Calculated properties

| Crystal | Case | Functional | Remark | Quadrupole coupling C_Q of ¹¹⁵In [MHz] |
|---|---|---|---|---|
| low-density a-InGaZnO<sub>4</sub> (ρ = 4.75 g/cm³) | In atom (bonded to 5 O; to 6 O without the defect; 2.61 Å from the defect) at an O vacancy holding one H (charge +1; as H on metal; the missing O was bonded to 2 In, 1 Ga and 1 Zn; nearest metals Zn at 2.1 Å, Ga at 2.2 Å, In at 2.6 Å, In at 2.7 Å and Ga at 3.3 Å) | HSE06 on r²SCAN geometries | such values missed their lab check, which had only other elements; a learned potential made the glass; the sign means little, as η is near 1 | 233 |